{"formula": "ordered Cd0.25Zn0.75Te", "sg": "No. 1", "case": "substitutional gallium on the cadmium site (Ga_{Cd}), substituted fraction x = 1/4", "xc": "DFT (r2SCAN)", "remark": "doubtful", "energy of substitution [eV]": 1.21}
{"formula": "YZn3", "sg": "No. 62", "xc": "hybrid DFT (HSE06)", "density of states N(E) averaged over approximately EF ± 0.4 eV [states/eV per atom]": 0.371}
{"formula": "IrNiSi", "sg": "No. 129", "case": "(100)-oriented surface, 12.2 Å thick layer", "xc": "DFT (r2SCAN)", "mean NN distance [Å]": 2.325, "distance between the top and bottom atomic planes of the slab [Å]": 10.60, "minimum distance between any two atoms [Å]": 2.294}
{"formula": "MgIrP", "sg": "Pnma", "case": "Zn substituting for Mg, 1 in 8", "xc": "DFT (r2SCAN)", "density of states N(E) averaged over approximately EF ± 0.4 eV [states/eV per atom]": 0.292}
{"formula": "CuO4Ru", "case": "slab model of the (010) surface, ~9 Å thick ({100} of the parent tetragonal lattice), outermost O replaced by Se", "xc": "DFT (r2SCAN)", "density of states N(E) averaged over approximately EF ± 0.2 eV [states/eV per atom]": 0.501}
{"formula": "C8Si7Ti", "sg": "No. 8", "case": "substitutional boron on the carbon site (B_{C}) (site 6 of 8), substituted fraction x = 1/16", "xc": "DFT (PBEsol)", "net spin magnetisation per cell [μ_B]": 1, "maximum local spin moment [μ_B]": 0.261}
{"formula": "hexagonal B2Mg", "case": "substitutional carbon on the boron site (C_{B}), substituted fraction x = 1/48", "xc": "hybrid DFT (HSE06)", "density of states N(E) averaged over approximately EF ± 0.4 eV [states/eV per atom]": 0.173}
{"formula": "In3Zr5", "sg": "No. 193", "xc": "HISS", "density of states N(E) averaged over approximately EF ± 0.4 eV [states/eV per atom]": 0.706}
{"formula": "AlGa2RuSc3Zn2", "sg": "No. 38", "xc": "PET-MAD-S 1.6 (machine-learned potential)", "enthalpy of formation [eV per atom]": -0.59}
{"formula": "Br3Cs", "sg": "No. 166", "case": "(11-20)-oriented surface, 12.8 Å thick layer", "xc": "DFT (PBEsol)", "VBM depth below vacuum [eV]": 6.21}
{"formula": "AuCa3Pd2", "sg": "No. 123", "xc": "DFT (r2SCAN)", "atomic volume [Å3/atom]": 22.2}
{"formula": "MnTe6Ti2", "case": "substitutional arsenic on the tellurium site (As_{Te}) (next to 2 Mn and 1 Ti) in a sheet, substituted fraction x = 1/18", "xc": "mBEEF", "remark": "doubtful", "DOS spin polarization near EF [%]": 34.99, "net spin magnetisation per cell [μ_B]": 9.639}
{"formula": "GeKNO", "sg": "No. 29", "case": "(100)-oriented surface, 8.6 Å thick layer", "xc": "HISS+SOC", "theoretical Eg (direct) [eV]": 4.301}
{"formula": "AlAu5Zn4", "sg": "No. 123", "case": "(110)-oriented surface, 6.7 Å thick layer", "xc": "DFT (r2SCAN)", "mean NN distance [Å]": 2.680, "distance between the top and bottom atomic planes of the slab [Å]": 5.099, "minimum distance between any two atoms [Å]": 2.648}
{"formula": "BaBi2Mn2", "sg": "No. 139", "case": "(100)-oriented surface, 6.8 Å thick layer", "xc": "DFT (PBEsol)", "remark": "not the ground state; doubtful", "DOS spin polarization near EF [%]": 38.38}
{"formula": "Y2Pd2In", "sg": "P4/mbm", "case": "(100) surface, 11.5 Å film", "xc": "optB86b-vdW", "density of states N(E) averaged over approximately EF ± 0.2 eV [states/eV per atom]": 0.604}